Formula & Case & Theory & Shortest bond from adsorbate Si to surface Mo [Å] \\
\hline
SiI$_4$ on clean Mo(110) & coverage 0.89 per nm², reacted: split into Si (on Mo) and 4 × I (on Mo), 4 I-Si bonds opened & rev-vdW-DF2 & 2.49 \\